Simulation summary

formula; space group; case; functional; result
Ti₂AlC; P6₃/mmc; fixed V₂AlC cell; PBE; "avg. NN distance r_NN 2.204 angstrom; Ti-site bond length averaged over the 3 nearest neighbours 2.034 angstrom"
LaPd₂Ge₂; I4/mmm; [001] axis strained by -4.5%, remaining dimensions unchanged; r2SCAN; "avg. NN distance r_NN 2.621 angstrom; shortest La–X distance (X in the first shell) 3.264 angstrom; distance from La to its farthest first-shell neighbor 3.327 angstrom"
Mg₂SnBr₆; -; sheet, ε_biax = -1.5% in plane; PBE; "avg. NN distance r_NN 2.725 angstrom; thickness d from the bottommost to the topmost atom 3.360 angstrom; shortest Br–X distance (X in the first shell) 2.677 angstrom; distance from Br to its farthest first-shell neighbor 2.988 angstrom"
In₂GaAlO₆; R3; +4.5% biaxial (10-10) strain at constant perpendicular cell length; PBEsol; "avg. NN distance r_NN 2.021 angstrom; shortest Al–X distance (X in the first shell) 1.953 angstrom; distance from Al to its farthest first-shell neighbor 2.066 angstrom"
Cu2SnP2Cl2; Fmm2; +2.4% uniaxial strain along [001], other dimensions held; PBE+D3(BJ); "avg. NN distance r_NN 2.342 angstrom; shortest P–X distance (X in the first shell) 2.130 angstrom; distance from P to its farthest first-shell neighbor 2.254 angstrom"
FeCo₂Ni; P4mm; fixed FeCo₂Pd cell; PBE; "avg. NN distance r_NN 2.547 angstrom; Ni-site bond length averaged over the 12 nearest neighbours 2.611 angstrom"
WMo₂; P-3m1; [0001] axis strained by +3%, remaining dimensions unchanged; PBEsol; "avg. NN distance r_NN 2.727 angstrom; shortest W–X distance (X in the first shell) 2.729 angstrom; distance from W to its farthest first-shell neighbor 2.800 angstrom"
La2I3Br3; P-6; -3% biaxial strain in the (11-20) plane, other dimensions held; PBEsol; "avg. NN distance r_NN 3.115 angstrom; shortest I–X distance (X in the first shell) 3.225 angstrom; distance from I to its farthest first-shell neighbor 4.140 angstrom"
InGa₃Sb₄; Amm2; -; PBEsol; "avg. NN distance r_NN 2.670 angstrom; unit-cell parameter a 4.397 angstrom; unit cell dimension b 8.805 angstrom; lattice constant c 12.44 angstrom; Sb-site bond length averaged over the 4 nearest neighbours 2.695 angstrom"
Hf₂ZrS₃Se₃; -; sheet, uniaxially strained by +2% along a shortest lattice vector, transverse dimensions unchanged; PBEsol; "avg. NN distance r_NN 2.569 angstrom; thickness d from the bottommost to the topmost atom 3.162 angstrom; shortest Hf–X distance (X in the first shell) 2.509 angstrom; distance from Hf to its farthest first-shell neighbor 2.667 angstrom"
hafnium titanate (HfTiO₄); P-42₁m; under +2.25% shear between [100] and [001]; PBE; "avg. NN distance r_NN 1.984 angstrom; shortest Ti–X distance (X in the first shell) 1.943 angstrom; distance from Ti to its farthest first-shell neighbor 2.036 angstrom"
Zr₅C₂N₃; R-3m; +3% biaxial (0001) strain at constant perpendicular cell length; r2SCAN; "avg. NN distance r_NN 2.350 angstrom; shortest C–X distance (X in the first shell) 2.351 angstrom; distance from C to its farthest first-shell neighbor 2.359 angstrom"